With r²SCAN, we obtain for BaBe2P2 in P-3m1, No. 164 an orientationally averaged effective hole mass (harmonic average) of 0.289 m_0.

Calculations on Bi3O4I in P4/mmm, No. 123 with GGA-PBEsol (remark: doubtful) yield an orientationally averaged effective hole mass (harmonic average) of 2.761 m_0.

With r²SCAN+SOC, we obtain for PdTl2Br6 in Fm-3m an orientationally averaged effective hole mass (harmonic average) of 1.178 m_0.

With optB88-vdW, we obtain for InAsS4 in I-4, No. 82 an orientationally averaged effective hole mass (harmonic average) of 0.965 m_0.

Calculations on SrAl2C2 in P-3m1, No. 164 with r²SCAN yield an orientationally averaged effective hole mass (harmonic average) of 0.458 m_0.

With r²SCAN, we obtain for CsRbHfCl4Br2 in I-4m2 (remark: doubtful) an orientationally averaged effective hole mass (harmonic average) of 1.501 m_0.

Calculations on In2BP3 in I-4m2, No. 119 with AM05 yield an orientationally averaged effective hole mass (harmonic average) of 0.171 m_0.

With mBEEF, we obtain for Li2SrO2 in P-3m1, No. 164 an orientationally averaged effective hole mass (harmonic average) of 1.168 m_0.